Crystal	Symmetry	Theory	Size of the Seebeck coefficient with 10¹⁸ holes per cm³, by that model [μV/K]	Holes' density-of-states mass on HSE06's bands [mₑ]
SbSe2	No. 12	PBEsol, with HSE06's band energies	400	0.65
SnP2S6	No. 146	PBEsol, with HSE06's band energies	610	4.38
silver carbonate (Ag2CO3)	No. 11	PBEsol, with HSE06's band energies	590	2.49